Calculated properties

Within r2SCAN+rVV10, CsPtRb (space group P63/mmc) is found to have a total magnetic moment per atom of 0.00 μB/atom.

Within r²SCAN, AgBaCu (space group Pmma) is found to have a V/N of 27.3 Å^3/atom.

Au2CaY (space group Fm-3m) was studied in PBE, where its ΔHf equals -0.83 eV atom⁻¹.

Within r2SCAN, of the electrons alone, at long wavelengths, BaLa2S4 (space group I-42d) is found to have a birefringence Δn of 0.025 and an index of refraction (n) of 2.568.

Within r²SCAN, TlAsS3 (space group P21/c) is found to have a V/N of 27.1 Å^3/atom.

CaPdIn (space group Pnma) was studied in r²SCAN, where its V/N equals 22.6 Å^3/atom.

BeBr5LiPd (space group C2/m) was studied in r2SCAN+rVV10, where its ΔHf equals -0.98 eV atom⁻¹.

Ba3Hf2O9Sb (space group P3m1) was studied in an independent-particle absorption spectrum (r2SCAN, shifted to HSE06's gap), where its birefringence at 589 nm equals 0.030, its n(589 nm) equals 2.16 and its calculated optical absorption edge minus bandgap equals 0.12 eV.

P6Th5 (space group C2/m) was studied in r²SCAN, where its V/N equals 27.7 Å^3/atom.

AgF2I (space group R-3m) was studied in r2SCAN+D4, where its I EFG Vzz equals 218.85 10²¹ V/m², its field-gradient asymmetry (Vxx − Vyy)/Vzz at the I nucleus equals 0.00 and its highest ν_NQR(¹²⁷I) equals 1092.2 MHz.

Within DD-r2SCANH with spin-orbit coupling, CsF6NaPb (space group F-43m) is found to have a calculated band gap of 9.16 eV.

Hg2Li2Te3 (space group Imm2) was studied in HSE06, where its calculated minimum direct energy gap equals 0.82 eV.

RbAu3S2 (space group P-3m1) was studied in r2SCAN+rVV10, where its total magnetic moment per atom equals 0.00 μB/atom.

Within r²SCAN, F6KRb2Tl (space group Fm-3m) is found to have an ε_inf of 2.10, a frequency of the lowest-lying optic mode at the zone centre of -87 cm^-1 and a highest zone-centre vibrational frequency including the LO shift of 496 cm^-1.

CeRh6Si4 (space group P-6m2) was studied in r²SCAN, where its ΔHf equals -1.03 eV atom⁻¹.

Within r²SCAN, K2AcNb3O9 (space group P4/mmm) is found to have a density ρ of 6.09 g/cm3, an energy relative to the most stable decomposition products of -9 meV per atom, an E_coh per atom of 6.29 eV atom⁻¹ and a total density of states (TDOS) at EF of 0.23 per eV per atom.